DFT results

Calculations on a polar o-phase (Pca21) Hf0.5Zr0.5O2 (011) film with 12 layers of metal ions and vacuum on both sides ([001] polar axis, Hf and Zr on alternating atomic planes, adsorption of 3 H2O per face plus transfer of 1 H⁺ from the positive to the negative face in each 37 Å² cell) with r2SCAN+rVV10 (remark: not checked against measurements; some molecules are loosely bound and turn easily; sensitive to the arrangement of H; the k-mesh can miss a band edge) yield an electron affinity (polarization's positive face) of 1.52 eV.
Calculations on a polar o-phase (Pca21) ZrO2 (011) film with 4 layers of metal ions and vacuum on both sides (polar axis ∥ c, H2O adsorbed on both sides (3 per side per 38 Å² cell), the positive side losing 1 H⁺ per cell to the negative side) with r2SCAN+rVV10 (remark: not checked against measurements; some molecules are loosely bound and turn easily; sensitive to the arrangement of H; the k-mesh can miss a band edge) yield an electron affinity (from the bulk band edge, polarization's positive face) of 1.79 eV.
With r2SCAN+rVV10, we obtain for a Pbcn GeO2 (001) slab model (α-PbO2 prototype, 10 cation layers, no substrate) (clean slab, indexed to a 4.3 × 5.3 × 4.8 Å bulk cell) (remark: not checked against measurements; the k-mesh can miss a band edge) an electron affinity (from the bulk band edge, mean of both faces) of 6.31 eV.
Calculations on a polar o-phase (Pca21) HfO2 (111) film with 2 layers of metal ions and vacuum on both sides (polar axis along c, 4 O per surface replaced by 2 F each, per 45 Å² cell) with HSE06 on r2SCAN+rVV10 geometries (remark: not checked against measurements; it may have no barrier to the lower form; only metastable; the k-mesh can miss a band edge) yield an electron affinity (from the bulk band edge, polarization's positive face) of 4.57 eV and an electron affinity (from the bulk band edge, polarization's negative face) of 5.02 eV.
Calculations on a free-standing (110) film of 6 cation layers cut from rutile (P42/mnm) TiO2 (2×1 cell, bare, doped with 1 Mg for Ti and 1 O vacancy per 38 Å² cell, dopants in the outermost cation layer) with one-shot HSE06 on r2SCAN+rVV10 orbitals and geometries (remark: not checked against measurements; one-shot gaps come out too wide in this compound; the k-mesh can miss a band edge) yield an electron affinity (face near the dopants) of 3.83 eV, an electron affinity (far face) of 4.41 eV and a calculated band gap (counting any surface states) of 3.82 eV.